Crystal  Space group  Case  observed  Functional  Result
BiRe$_2$O$_6$  C2/c  -  -  r2SCAN  heat of formation -1.61 eV per atom
ZnAl  R$\bar{3}$m  (0001) surface, slab: large  -  r2SCAN  E$_{ads}$(Cl) from r2SCAN -0.92 eV
SrCa$_6$Zn$_8$Os(CO$_3$)$_{16}$  R$\bar{3}$  -  -  r2SCAN  cell volume per atom 10.6 Å³ per atom
BaLaCuTe$_3$  Pnma  -  -  r2SCAN  magnetization M 0.00 μB per atom
Ru$_8$C$_8$H  P$\bar{6}$m2  no spin  -  r2SCAN  ρ 9.40 g cm⁻³; atomisation energy per atom 6.00 eV per atom; electronic DOS g(E$_F$) 0.58 per eV per atom
B2O3  P63/m  -  B2O3 (amorphous): optical gap 7.2 eV  GW (G0W0@r2SCAN)  theoretical electronic band gap 10.27 eV
Li$_2$PtSn  F$\bar{4}$3m  -  -  r2SCAN+rVV10  cell volume per atom 15.5 Å³ per atom
InBr  Cmcm  -  formation enthalpy -41.9 kcal/mol (298 K)  optB86b-vdW  heat of formation -0.70 eV per atom
AgAl$_5$S$_8$  P$\bar{4}$2m  -  -  derived from HSE06, and from the study of doping limits (r2SCAN+rVV10, against HSE06's band edges)  separation of the n-type and p-type Fermi-level pinning energies 1.23 eV
Sr$_6$Zn$_3$Ga$_2$Sn$_2$Se$_{16}$  I2$_1$3  -  -  r2SCAN+rVV10  heat of formation -1.35 eV per atom
Hf3N4  C2/m  -  -  r2SCAN  magnetization M 0.00 μB per atom
TlCa$_{16}$Si$_7$O$_{31}$F  Pm  -  -  PBE0  theoretical electronic band gap 4.68 eV